GaMn$_{6}$Si$_{5}$Zr in P$\bar{6}$m2, No. 187
functional: DFT (r2SCAN)
average volume per atom: 13 Å3/atom

Pb2SnSiSb4 in I-4, at 1.5 GPa
functional: DFT (r2SCAN)
average volume per atom: 28 Å3/atom